Computed values

r²SCAN+U gives alpha-BeO a magnetic moment of 0.00 μB/atom.

DFT (PBEsol) predicts that Zr₃N₄ (R3m) has a magnetic moment of 0.00 μB/atom.

rev-vdW-DF2 gives Ta6RhSe2 (I4/mmm) a magnetic moment of 0.00 μB/atom.

DFT (r2SCAN) gives Hf₃Si₂C (Cmmm) a magnetic moment of 0.00 μB/atom.